According to AMSET without the carriers' screening of phonons (r2SCAN's bands fitted to HSE06's, with spin-orbit coupling), Zn$_2$BeO$_3$ (Cmc2$_1$) (temperature: 600, bands: hse06, carriers: electrons, doping: 19) has a Seebeck coefficient calculated with AMSET at 600 K and an electron concentration of 10¹⁹ cm⁻³ of -221 uV/K, an n-type PF_max at 600 K calculated with AMSET of 2.2 μW/(cm K²), a maximum n-type power factor along the best axis at 600 K (AMSET) of 2.2 μW/(cm K²), an AMSET peak σS² along the most favourable axis divided by σS² along the least favourable axis at equal n-type doping and 600 K of 1.1 and a maximum n-type thermoelectric figure of merit at 600 K for an assumed κ$_L$ of 0.11.

According to AMSET without the carriers' screening of phonons (r2SCAN's bands fitted to HSE06's, with spin-orbit coupling), Cd$_2$Ge$_2$AsP$_3$ (C2) has a Seebeck coefficient calculated with AMSET at 600 K and an electron concentration of 10¹⁹ cm⁻³ of -129 uV/K, a polar optical phonon scattering rate of electrons in the pure crystal at 600 K of 14.0 per ps, a relative contribution of polar optical phonons to electron scattering in the pure crystal at 600 K of 90 % and an electrical conductivity at an electron concentration of 10¹⁹ cm⁻³ and 600 K (AMSET) of 692 S/cm.

According to AMSET without the carriers' screening of phonons (r2SCAN's bands fitted to HSE06's, with spin-orbit coupling), Al2SnTe (I-42d) has a Seebeck coefficient calculated with AMSET at 600 K and an electron concentration of 10¹⁹ cm⁻³ of -411 uV/K, a polar optical phonon scattering rate of electrons in the pure crystal at 600 K of 30.5 per ps, a relative contribution of polar optical phonons to electron scattering in the pure crystal at 600 K of 81 % and an electrical conductivity at an electron concentration of 10¹⁹ cm⁻³ and 600 K (AMSET) of 115 S/cm.

According to AMSET without the carriers' screening of phonons (r2SCAN's bands fitted to HSE06's, with spin-orbit coupling), Bi2Te2S (R-3m) has a Seebeck coefficient calculated with AMSET at 600 K and an electron concentration of 10¹⁹ cm⁻³ of -301 uV/K, a polar optical phonon scattering rate of electrons in the pure crystal at 600 K of 93.6 per ps and an electrical conductivity at an electron concentration of 10¹⁹ cm⁻³ and 600 K (AMSET) of 100 S/cm.

At the AMSET without the carriers' screening of phonons (r2SCAN's bands fitted to HSE06's, with spin-orbit coupling) level, NbTe$_4$Br (C2/c) shows a Seebeck coefficient calculated with AMSET at 600 K and an electron concentration of 10¹⁹ cm⁻³ of -433 uV/K, a polar optical phonon scattering rate of electrons in the pure crystal at 600 K of 212.5 per ps and a relative contribution of polar optical phonons to electron scattering in the pure crystal at 600 K of 87 %.

At the AMSET without the carriers' screening of phonons (r2SCAN's bands fitted to HSE06's, with spin-orbit coupling) level, PtGeTe (P2$_1$3) shows a Seebeck coefficient calculated with AMSET at 600 K and an electron concentration of 10¹⁹ cm⁻³ of -442 uV/K, a polar optical phonon scattering rate of electrons in the pure crystal at 600 K of 22.8 per ps, a relative contribution of polar optical phonons to electron scattering in the pure crystal at 600 K of 85 % and an electrical conductivity at an electron concentration of 10¹⁹ cm⁻³ and 600 K (AMSET) of 114 S/cm.

According to AMSET without the carriers' screening of phonons (r2SCAN's bands fitted to HSE06's, with spin-orbit coupling), greenockite (CdS) (temperature: 600, bands: hse06, carriers: electrons, doping: 19) has a Seebeck coefficient calculated with AMSET at 600 K and an electron concentration of 10¹⁹ cm⁻³ of -178 uV/K, an n-type PF_max at 600 K calculated with AMSET of 3.4 μW/(cm K²), a maximum n-type power factor along the best axis at 600 K (AMSET) of 3.6 μW/(cm K²), an AMSET peak σS² along the most favourable axis divided by σS² along the least favourable axis at equal n-type doping and 600 K of 1.1 and a maximum n-type thermoelectric figure of merit at 600 K for an assumed κ$_L$ of 0.17.

At the AMSET without the carriers' screening of phonons (r2SCAN's bands fitted to HSE06's, with spin-orbit coupling) level, ZnIn$_2$GeN$_4$ (Pmn2$_1$) (temperature: 600, bands: hse06, carriers: electrons, doping: 19) shows a Seebeck coefficient calculated with AMSET at 600 K and an electron concentration of 10¹⁹ cm⁻³ of -145 uV/K, an n-type PF_max at 600 K calculated with AMSET of 4.3 μW/(cm K²), a maximum n-type power factor along the best axis at 600 K (AMSET) of 4.4 μW/(cm K²), an AMSET peak σS² along the most favourable axis divided by σS² along the least favourable axis at equal n-type doping and 600 K of 1.0 and a maximum n-type thermoelectric figure of merit at 600 K for an assumed κ$_L$ of 0.21.

According to AMSET without the carriers' screening of phonons (r2SCAN's bands fitted to HSE06's, with spin-orbit coupling), Cu$_2$SiTe$_3$ (Cc) has a Seebeck coefficient calculated with AMSET at 600 K and an electron concentration of 10¹⁹ cm⁻³ of -363 uV/K and a polar optical phonon scattering rate of electrons in the pure crystal at 600 K of 21.3 per ps.

At the AMSET without the carriers' screening of phonons (r2SCAN's bands fitted to HSE06's, with spin-orbit coupling) level, SnGe$_2$Si (I-42d) shows a Seebeck coefficient calculated with AMSET at 600 K and an electron concentration of 10¹⁹ cm⁻³ of -387 uV/K and a polar optical phonon scattering rate of electrons in the pure crystal at 600 K of 4.0 per ps.

At the AMSET without the carriers' screening of phonons (r2SCAN's bands fitted to HSE06's, with spin-orbit coupling) level, Ag$_2$CdGeSe$_4$ (I-4) (temperature: 600, bands: hse06, carriers: electrons, doping: 19) shows a Seebeck coefficient calculated with AMSET at 600 K and an electron concentration of 10¹⁹ cm⁻³ of -142 uV/K.

According to AMSET without the carriers' screening of phonons (r2SCAN's bands fitted to HSE06's, with spin-orbit coupling), Ga2Te2Se (Cc) (temperature: 600, bands: hse06, carriers: electrons, doping: 19) has a Seebeck coefficient calculated with AMSET at 600 K and an electron concentration of 10¹⁹ cm⁻³ of -348 uV/K, an n-type PF_max at 600 K calculated with AMSET of 24.0 μW/(cm K²), a maximum n-type power factor along the best axis at 600 K (AMSET) of 38.2 μW/(cm K²), an AMSET peak σS² along the most favourable axis divided by σS² along the least favourable axis at equal n-type doping and 600 K of 4.1 and a maximum n-type thermoelectric figure of merit at 600 K for an assumed κ$_L$ of 0.58.